Simulation summary

Fe on N's site in WN (Pm-3m) (rich limits set by the pure elements or spontaneous vacancies, ignoring other compounds) was studied in optB86b-vdW on r²SCAN geometries (remark: not checked against measurements), where its solution energy of Fe under W-rich conditions, relative to bulk Fe equals 1.61 eV and its solution energy of Fe under N-rich conditions, relative to bulk Fe equals 2.70 eV.
Within PBEsol on rescaled r²SCAN geometries, I trapped at a vacancy of Ni in Ni2Al3 (P-3m1) (I next to 4 Ni and 5 Al, one Al atom moved from its own site to a site of Ni, including the vacancy's formation, I taken from HI with release of H2, removed Ni referred to the pure element) (remark: not checked against measurements) is found to have a solution energy E_sol excluding zero-point energy of 4.67 eV and a solution energy with zero-point vibrational energy (ZPVE) evaluated at the r2SCAN level of 4.69 eV.
Within RPBE on r²SCAN geometries, a rhenium-for-titanium substitution (Re_Ti) in TiAl3 (titanium trialuminide) (No. 139) (remark: not checked against measurements) is found to have a defect formation energy of dissolved Re, chemical potentials fixed by bulk Re and bulk Ti of 0.58 eV.
Within r2SCAN meta-GGA, an antimony-for-zirconium substitution (Sb_Zr) in ZrN (zirconium nitride) (No. 225) (remark: not checked against measurements) is found to have a defect formation energy of dissolved Sb, chemical potentials fixed by bulk Sb and bulk Zr of 7.36 eV.
an additional tungsten atom in the amorphous Si4O5N2 matrix (for q = 0, averaged over cells with only the lowest-energy site of each counted) was studied in DD-PBE0 on r²SCAN geometries (remark: not checked against measurements; a learned potential made the glass), where its solution energy (atomic W reference) equals -3.42 eV.
an additional tungsten atom in the amorphous Ta3N5 matrix (charge +6, Fermi level at the gap centre, ⟨lowest-energy site⟩ averaged over the simulation cells) was studied in DD-PBE0 on r²SCAN geometries (remark: not checked against measurements; a learned potential made the glass; the glass settled further in some cells), where its solution energy (atomic W reference) equals -12.50 eV.
Within optB86b-vdW on r²SCAN geometries, Sb on Sc's site in ScAl (Pm-3m) (remark: not checked against measurements; may not be converged with the cell's size) is found to have a defect formation energy of dissolved Sb, chemical potentials fixed by bulk Sb and bulk Sc of 1.82 eV.
Within RPBE on r²SCAN geometries, a silver-for-silicon substitution (Ag_Si) in Ni2Si (dinickel silicide) (No. 62) (remark: not checked against measurements) is found to have a defect formation energy of dissolved Ag, chemical potentials fixed by bulk Ag and bulk Si of 2.29 eV.